{"compound": "SbScSeY", "space_group": "R3m, #160", "method": "r2SCAN+rVV10", "calculated band gap with SOC [eV]": 0.00}
{"compound": "Hf-Nb-Fe compound HfNb₃Fe₈", "space_group": "P3m1, #156", "method": "r2SCAN", "average QTAIM charge of Hf [e]": 1.40, "average QTAIM charge of Nb [e]": 0.80, "average QTAIM charge of Fe [e]": -0.47}